compound, space group, system, method, remark, result
Ba₃Hf₂ZrO₉, Cmmm, -, PBEsol, -, static relative permittivity 55
Sn4ZnS2Se3, Imm2, on the lattice of Cd4ZnS2Se3, r²SCAN, without LO-TO splitting, highest optical phonon frequency at Γ 305 1/cm